First-principles data

compound & space group & system & theory & result \\
\hline
W2C & Pbcn & +1.6% uniaxial strain along [001], other dimensions held & GGA-PBEsol & density of states N(E) averaged over approximately E_F ± 0.4 eV 0.477 states/eV per atom; strain energy per atom 5.470 meV per atom; uniaxial stress σ (positive in tension) 8.751 GPa \\
CuCo2 & P-3m1 & - & GGA-PBE & density of states N(E) averaged over approximately E_F ± 0.4 eV 0.863 states/eV per atom; electron spin polarization in an energy window around E_F -58.43 %; maximum spin magnetic moment on a single atom 1.673 Bohr magnetons \\
TaSiC2 & P3m1 & ordered P3m1 structure with 25% unlike-atom pairs & GGA-PBE & density of states N(E) averaged over approximately E_F ± 0.4 eV 0.233 states/eV per atom \\
VHfO4 & Pmc21 & - & GGA-PBEsol & density of states N(E) averaged over approximately E_F ± 0.4 eV 0.227 states/eV per atom; electron spin polarization in an energy window around E_F 76.27 %; maximum spin magnetic moment on a single atom 0.728 Bohr magnetons \\